Computed values

| compound | theory | result |
|---|---|---|
| BH₂F* → BH₂* + F* on Mo(321) | rev-vdW-DF2 | TS B···F distance (bond cleavage) 1.88 Å; magnitude of the imaginary vibrational wavenumber at the saddle point, slab kept rigid 309 cm⁻¹; q_Bader(ads) at the TS -1.07 e; ZPE(TS) − ZPE(reactant state) -0.04 eV |
| the reaction BF* + H* → HF* + B* on Rh(211) | rev-vdW-DF2 | TS B···F distance (bond cleavage) 1.77 Å; forming F-H bond distance at the TS 1.02 Å; magnitude of the imaginary vibrational wavenumber at the saddle point, slab kept rigid 217 cm⁻¹; q_Bader(ads) at the TS 0.32 e; ZPE(TS) − ZPE(reactant state) -0.01 eV |
| BF₂* → BF* + F* on Ir(111) | rev-vdW-DF2 | TS B···F distance (bond cleavage) 2.18 Å; magnitude of the imaginary vibrational wavenumber at the saddle point, slab kept rigid 233 cm⁻¹; q_Bader(ads) at the TS -0.20 e; ZPE(TS) − ZPE(reactant state) -0.05 eV |